First-principles data

Crystal; Symmetry; Case; Theory; Remark; WF [eV]; measured
CuO₂Sn; P4mm; isolated sheet, number of layers: 1; PBE+D3(BJ); -; 5.1; -
rock-salt CTa; Fm-3m; (110) surface, film 11.0 angstroms in thickness; DFT-r2SCAN; -; 4.0; CTa (Fm-3m): work function = 3.7 eV (approximate, in vacuum)
ordered Hf₀.₅Ti₀.₅Si; -; (100) thin film, ≈7-Å-thick layer with the outermost Ti substituted by Ta, indices in the ordered crystal's lattice basis; DFT-HSE06; doubtful: this k-mesh is coarse for a metal; 3.8; -
NiSi; Pmmn; (100) surface, film 17.7 angstroms in thickness; r2SCAN+rVV10; -; 4.9; NiSi (Pnma): work function = 4.7 eV
B20 GaPt; -; (110) surface, film 3.5 angstroms in thickness; DFT-PBE; -; 4.7; -
Al₂CuNi; P4/mmm; (110) surface, film 4.1 angstroms in thickness; DFT-PBE; -; 4.7; -
SSeTi; P3m1; isolated sheet, 2-layer stack; MS2; doubtful; 5.5; -
Au; -; (111) surface, film 14.2 angstroms in thickness; DFT-r2SCAN; doubtful; 5.1; work function = 5.3 eV (single crystal, (111) face)